First-principles data

At the DFT (r2SCAN) level, Gd(OH)Se (P2₁/m) shows a net magnetic moment of 0.00 μB per atom.
At the DFT (r2SCAN) level, Li₄Mn₃VS₈ (R3̄m) shows a net magnetic moment of 0.88 μB per atom.
At the r2SCAN+U level, Sr2PbPuO6 (P21/c) shows a net magnetic moment of 0.00 μB per atom.
At the DFT (r2SCAN) level, Fe₅IrPt₂ (I4/mmm) shows a net magnetic moment of 2.15 μB per atom.
According to DFT (r2SCAN), Ti₄MnPd₃ (P4/mmm) has a net magnetic moment of 0.00 μB per atom.
According to DFT (r2SCAN), NbFeIr2 (P4/mmm) has a net magnetic moment of 0.00 μB per atom.
According to DFT (r2SCAN), La₂Ag₂Al₃ (Cmcm) has a net magnetic moment of 0.06 μB per atom.
According to DFT (r2SCAN), Ti₃PtO (I4/mcm) has a net magnetic moment of 0.21 μB per atom.
According to DFT (r2SCAN), Cr₃MnRh₁₂ (P4/mmm) has a net magnetic moment of 0.00 μB per atom.
According to DFT (r2SCAN), La₈CoPt₂ (C2/m) has a net magnetic moment of 0.07 μB per atom.
At the DFT (r2SCAN) level, Y₄Ga₃Sn (Pmm2) shows a net magnetic moment of 0.14 μB per atom.
According to DFT (r2SCAN), Zr₃Mn₂Ag (P4/mmm) has a net magnetic moment of 0.81 μB per atom.
According to DFT (r2SCAN), Sc₄SnSiN (Cmcm) has a net magnetic moment of 0.10 μB per atom.
At the r2SCAN+U level, Na2NiRhO4 (P2/m) shows a net magnetic moment of 0.12 μB per atom.
According to DFT (r2SCAN), BaSrCa₂In₂ (P3̄m1) has a net magnetic moment of 0.26 μB per atom.
According to r2SCAN+U, K₂Co₃(SO₄)₃(OH)₂·2H₂O (Cmc2₁) has a net magnetic moment of 0.10 μB per atom.